Calculated properties

- amorphous 43.4Al$_2$O$_3$–45TiO$_2$–11.6Sc$_2$O$_3$ (mol%): r2SCAN+rVV10 (remark: a learned potential made the glass; this method failed its lab check; its conductivities tend to be low) k$_{AF}$ (T = 600 K) 1.61 W/(m·K)
- amorphous Ti73Bi27 oxide: r2SCAN+rVV10 (remark: a learned potential made the glass; this method failed its lab check; its conductivities tend to be low) k$_{AF}$ (T = 100 K) 0.404 W/(m·K), k$_{AF}$ (T = 150 K) 0.593 W/(m·K), k$_{AF}$ (T = 200 K) 0.733 W/(m·K), k$_{AF}$ (T = 250 K) 0.834 W/(m·K), k$_{AF}$ (T = 400 K) 0.996 W/(m·K), k$_{AF}$ (T = 500 K) 1.05 W/(m·K)
- amorphous 77In$_2$O$_3$–23ZnO (mol%): r2SCAN+rVV10 (remark: a learned potential made the glass; this method failed its lab check; its conductivities tend to be low) k$_{AF}$ (T = 100 K) 0.458 W/(m·K), k$_{AF}$ (T = 150 K) 0.600 W/(m·K), k$_{AF}$ (T = 200 K) 0.697 W/(m·K), k$_{AF}$ (T = 250 K) 0.762 W/(m·K), k$_{AF}$ (T = 400 K) 0.859 W/(m·K), k$_{AF}$ (T = 500 K) 0.887 W/(m·K)
- a-As$_{32}$Si$_{25}$Te$_{43}$: r2SCAN+rVV10 (remark: a learned potential made the glass; this method failed its lab check; its conductivities tend to be low) k$_{AF}$ (T = 100 K) 0.117 W/(m·K), k$_{AF}$ (T = 150 K) 0.123 W/(m·K), k$_{AF}$ (T = 200 K) 0.126 W/(m·K), k$_{AF}$ (T = 250 K) 0.127 W/(m·K), k$_{AF}$ (T = 400 K) 0.129 W/(m·K), k$_{AF}$ (T = 500 K) 0.130 W/(m·K)
- a-Ga$_{10}$Ge$_{25}$Se$_{65}$: r2SCAN+rVV10 (remark: a learned potential made the glass; this method failed its lab check; its conductivities tend to be low) k$_{AF}$ (T = 100 K) 0.139 W/(m·K), k$_{AF}$ (T = 150 K) 0.150 W/(m·K), k$_{AF}$ (T = 200 K) 0.156 W/(m·K), k$_{AF}$ (T = 250 K) 0.158 W/(m·K), k$_{AF}$ (T = 400 K) 0.162 W/(m·K), k$_{AF}$ (T = 500 K) 0.162 W/(m·K)
- amorphous 57.5La$_2$O$_3$–42.5HfO$_2$ (mol%): r2SCAN+rVV10 (remark: a learned potential made the glass; this method failed its lab check; its conductivities tend to be low) k$_{AF}$ (T = 100 K) 0.421 W/(m·K), k$_{AF}$ (T = 150 K) 0.551 W/(m·K), k$_{AF}$ (T = 200 K) 0.637 W/(m·K), k$_{AF}$ (T = 250 K) 0.693 W/(m·K), k$_{AF}$ (T = 400 K) 0.775 W/(m·K), k$_{AF}$ (T = 500 K) 0.798 W/(m·K)
- amorphous Ga30S70: r2SCAN+rVV10 (remark: a learned potential made the glass; this method failed its lab check; its conductivities tend to be low) k$_{AF}$ (T = 600 K) 0.235 W/(m·K)
- a-Zr$_{0.67}$Sc$_{0.21}$Hf$_{0.12}$O$_{0.776}$N$_{0.746}$: r2SCAN+rVV10 (remark: a learned potential made the glass; this method failed its lab check; its conductivities tend to be low) k$_{AF}$ (T = 600 K) 1.11 W/(m·K)